Computed values

compound; space group; case; functional; remark; compression modulus [GPa]
CuCdGe₂As₄; I4̄, tetragonal; -; MACE-MPA-0 (machine-learned potential); -; 57
In₂Al₄As₃Sb₃; P3m1, trigonal; -; r2SCAN meta-GGA; -; 58
Sc₅Ag₄Cd; P4/mmm, tetragonal; -; PET-OMat-S (machine-learned potential); -; 74
ordered Hg₀.₇₅Mg₀.₂₅S; Amm2, orthorhombic; -; SOGGA11; -; 41
Ba₂FeIr₄Ge₃; P4̄m2, tetragonal; -; PET-OMat-S (machine-learned potential); -; 104
MoCr₄Ga; F4̄3m, cubic; -; PET-OMat-S (machine-learned potential); -; 223
Ba₆ZrO₈; Fm3̄m, cubic; -; HSE06 hybrid DFT; -; 80
CdHgSe2; P4/mmm; on the lattice of CdHgS2; DFT-LDA; -; 147
CdHgZn₄S₆; P3m1, trigonal; -; MACE-MPA-0+D3(BJ) (machine-learned potential); -; 68
RhCo₄Ga₅; P4/mmm, tetragonal; -; SevenNet-l3i5 (machine-learned potential); -; 183
AgCu₂In₄; R3̄m, rhombohedral; -; PET-OMat-S (machine-learned potential); -; 55
MgLi2SnSe4; I-4; -; PET-MAD-S 1.6 (machine-learned potential); -; 32
CoZr4N5; I4/m; -; PET-OMat-S (machine-learned potential); not the ground state; 230
Mo₂IrCo; P4/mmm, tetragonal; -; DFT (PBEsol); -; 310
MgY₂HfO₆; R3̄, rhombohedral; -; DFT (PBEsol); -; 114
CrAl; Pm-3m; -; DFT (PBEsol); not the ground state; 140
Ag₂CdSiSSe₃; Cm, monoclinic; -; r2SCAN meta-GGA; -; 55
ScSbSeTe₂; R3m, rhombohedral; -; rVV10; -; 38
HfZr₂Pt₄Bi₄; Ama2, orthorhombic; -; MACE-MPA-0+D3(BJ) (machine-learned potential); -; 110
KNaSrCaCl6; R3; -; MACE-MPA-0 (machine-learned potential); -; 22
Mg₄Te₂I₃Br; Cm, monoclinic; -; PET-OMat-S+D3(BJ) (machine-learned potential); -; 24
ScPt2Cd; P4/mmm; -; PET-MAD-S 1.6 (machine-learned potential); -; 139
Mg₅In; Amm2, orthorhombic; -; DFT (PBEsol); -; 40
MnGa2; P4/mmm; -; r2SCAN meta-GGA; -; 92